DFT results

monoclinic HfO2 (space group P21/c), In on Hf's site next to Ta on Hf's site, charge -1, spin 1/2, about C1 symmetry, nucleus: Hf with 7 O at 2.05 to 2.25 Å, 3.43 Å from the atom with the most spin / HSE06 (remark: hardly checked against measurements for such a metal; the isotropic part lacks core polarization) / principal ¹⁷⁷Hf hyperfine value (smallest in size): 6.99 MHz / principal ¹⁷⁷Hf hyperfine value (middle in size): 7.19 MHz / principal ¹⁷⁷Hf hyperfine value (largest in size): 7.85 MHz